DFT results

monoclinic HfO2, Ir_Hf, charge +2, spin 3/2, about C1 symmetry, nucleus: Hf with 7 O at 2.03 to 2.23 Å, 3.21 Å from the atom with the most spin by DD-PBE0 on HSE06 geometries (remark: hardly checked against measurements for such a metal; the ground state is unsure; the isotropic part lacks core polarization) => ¹⁷⁷Hf isotropic hyperfine parameter a_iso 6.37 MHz, axial part (A∥ − A_iso)/2 of the ¹⁷⁷Hf hyperfine tensor 0.89 MHz